DFT results

Sc2SeS2 [Immm] | r2SCAN | lattice thermal conductivity in its best direction at 300 K by the Boltzmann equation in r2SCAN 12.50 W/(m K) | mean lattice thermal conductivity with one isotope of each element at 300 K by the Boltzmann equation in r2SCAN 9.98 W/(m K) | share of the heat-carrying phonons' scattering that is by four-phonon collisions at 300 K by the Boltzmann equation in r2SCAN 13.8 % | free path beyond which half of the heat is carried at 300 K by the Boltzmann equation in r2SCAN 35.7 nm | lattice thermal conductivity along a at 300 K by the Boltzmann equation in r2SCAN 12.50 W/(m K) | lattice thermal conductivity along b at 300 K by the Boltzmann equation in r2SCAN 9.71 W/(m K)
CdGeO3 [C2/c] | r2SCAN | lattice thermal conductivity in its best direction at 300 K by the Boltzmann equation in r2SCAN 4.60 W/(m K)
hexagonal perovskite Nb4Ba5O15 | r2SCAN | lattice thermal conductivity in its best direction at 300 K by the Boltzmann equation in r2SCAN 2.92 W/(m K)
HgCd4Te5 [R3m] | r2SCAN | lattice thermal conductivity in its best direction at 300 K by the Boltzmann equation in r2SCAN 1.66 W/(m K)
YNdCl3 [C2/m] | r²SCAN+rVV10 | lattice thermal conductivity in its best direction at 300 K by the Boltzmann equation in r2SCAN 6.41 W/(m K)
B3 zinc monoxide | r2SCAN | lattice thermal conductivity in its best direction at 300 K by the Boltzmann equation in r2SCAN 53.18 W/(m K) | rise in the lattice thermal conductivity in r2SCAN at 300 K with one isotope of each element 12.4 %
Sn2Ca3O7 [Cmc21] | r2SCAN | lattice thermal conductivity in its best direction at 300 K by the Boltzmann equation in r2SCAN 5.30 W/(m K)
orthorhombic lanthanum gallium oxide [Pnma] | r2SCAN | lattice thermal conductivity in its best direction at 300 K by the Boltzmann equation in r2SCAN 5.42 W/(m K)
LaBi2O4Cl [P4/mmm] | r²SCAN+rVV10 | lattice thermal conductivity in its best direction at 300 K by the Boltzmann equation in r2SCAN 8.73 W/(m K)
Ga2BaSe4 [Cccm] | r2SCAN | lattice thermal conductivity in its best direction at 300 K by the Boltzmann equation in r2SCAN 4.07 W/(m K)
PdLaSbO6 [P312] | r2SCAN | lattice thermal conductivity in its best direction at 300 K by the Boltzmann equation in r2SCAN 10.18 W/(m K)
GaThSbO6 [P312] | r2SCAN | lattice thermal conductivity in its best direction at 300 K by the Boltzmann equation in r2SCAN 10.05 W/(m K)
stannite CZGeS | r2SCAN | lattice thermal conductivity in its best direction at 300 K by the Boltzmann equation in r2SCAN 9.61 W/(m K)
beryllium telluride [F-43m] | r2SCAN | lattice thermal conductivity in its best direction at 300 K by the Boltzmann equation in r2SCAN 77.62 W/(m K)
rhombohedral LaOF [R-3m] | r2SCAN | lattice thermal conductivity in its best direction at 300 K by the Boltzmann equation in r2SCAN 8.15 W/(m K)
orthorhombic barium metaniobate [C2221] | r2SCAN | lattice thermal conductivity in its best direction at 300 K by the Boltzmann equation in r2SCAN 2.31 W/(m K)
SrCdCl4 [I41/a] | r2SCAN | lattice thermal conductivity in its best direction at 300 K by the Boltzmann equation in r2SCAN 0.79 W/(m K)
CuLuO2 [P63/mmc] | r2SCAN | lattice thermal conductivity in its best direction at 300 K by the Boltzmann equation in r2SCAN 21.40 W/(m K) | rise in the lattice thermal conductivity in r2SCAN at 300 K with one isotope of each element 1.07 %
SnTi2CaO6 [Pmc21], temperature: 300 | r2SCAN | lattice thermal conductivity in its best direction at 300 K by the Boltzmann equation in r2SCAN 3.16 W/(m K) | mean lattice thermal conductivity with one isotope of each element at 300 K by the Boltzmann equation in r2SCAN 2.67 W/(m K) | share of the heat-carrying phonons' scattering that is by four-phonon collisions at 300 K by the Boltzmann equation in r2SCAN 12.7 % | free path beyond which half of the heat is carried at 300 K by the Boltzmann equation in r2SCAN 10.9 nm | lattice thermal conductivity along a at 300 K by the Boltzmann equation in r2SCAN 3.16 W/(m K) | lattice thermal conductivity along b at 300 K by the Boltzmann equation in r2SCAN 2.42 W/(m K)
Mg5SeS4 [R-3m], temperature: 300 | r2SCAN | lattice thermal conductivity in its best direction at 300 K by the Boltzmann equation in r2SCAN 6.83 W/(m K) | mean lattice thermal conductivity with one isotope of each element at 300 K by the Boltzmann equation in r2SCAN 6.37 W/(m K) | share of the heat-carrying phonons' scattering that is by four-phonon collisions at 300 K by the Boltzmann equation in r2SCAN 14.2 % | free path beyond which half of the heat is carried at 300 K by the Boltzmann equation in r2SCAN 11.5 nm | lattice thermal conductivity along a at 300 K by the Boltzmann equation in r2SCAN 6.83 W/(m K) | lattice thermal conductivity along b at 300 K by the Boltzmann equation in r2SCAN 6.83 W/(m K)
GaInAg2Te4 [I-4] | r2SCAN | lattice thermal conductivity in its best direction at 300 K by the Boltzmann equation in r2SCAN 1.71 W/(m K) | share of the lattice thermal conductivity in r2SCAN at 300 K that is left in grains of 50 nm 42.6 %
Cu2SiS3 [Cmc21] | r2SCAN | lattice thermal conductivity in its best direction at 300 K by the Boltzmann equation in r2SCAN 6.46 W/(m K) | rise in the lattice thermal conductivity in r2SCAN at 300 K with one isotope of each element 0.46 %
ZnSr2AsN [P21/m] | r²SCAN+rVV10 | lattice thermal conductivity in its best direction at 300 K by the Boltzmann equation in r2SCAN 5.68 W/(m K)
Mg2TeS [R3m] | r²SCAN+rVV10 | lattice thermal conductivity in its best direction at 300 K by the Boltzmann equation in r2SCAN 12.86 W/(m K)